Mg₂CdZnTe₄ in #156 was studied in DFT (PBEsol), where its ΔH_f equals -0.59 eV atom⁻¹. Ta₂Si in #140 was studied in r2SCAN+SOC, where its ΔH_f equals -0.63 eV atom⁻¹. In experiments on Ta2Si (I4/mcm), the formation enthalpy is -30 kcal/mol, or -0.434 eV/atom (298 K).